DFT results

Formula; Space group; System; Functional; Remark; Ionization energy [eV]
Ca3SnN3; R-3; (3-2-12) surface; r2SCAN meta-GGA; -; 3.10
Sr(NO3)2; Pa-3; (111) surface; r2SCAN meta-GGA; -; 7.96
pyrochlore yttrium pyrogermanate; Fd-3m, No. 227; (211)-oriented surface; r2SCAN meta-GGA; -; 6.10
SrNa2Cl4; Cmcm, No. 63; (011)-oriented surface; r2SCAN meta-GGA; -; 7.34
phosphorus (P); P-1, No. 2; (012)-oriented surface; r2SCAN+rVV10; -; 6.29
SnHgK2Te4; I-42m, No. 121; (100)-oriented surface; r2SCAN meta-GGA; -; 5.50
double perovskite calcium magnesium tungstate; -; (010)-oriented surface; r2SCAN meta-GGA; -; 6.61
Na4SiO4; P-1; (101) surface; r2SCAN meta-GGA; -; 4.18
Sr2PdO3; C2/c; (100) surface; r2SCAN meta-GGA; -; 2.92
barium zinc orthosilicate (BaZnSiO4); P6_3, No. 173; (10-10)-oriented surface; r2SCAN+rVV10; -; 6.11
alpha-lithia; -; (111)-oriented surface; r2SCAN meta-GGA; -; 4.11
thulium oxyiodide (TmOI); P4/nmm, No. 129; (001)-oriented surface; r2SCAN+D4; 4f levels left out; 6.44